NPr in Fm3̄m by r²SCAN (remark: doubtful: the cell isn't fully relaxed) -> net magnetic moment μ 1.0 μB per atom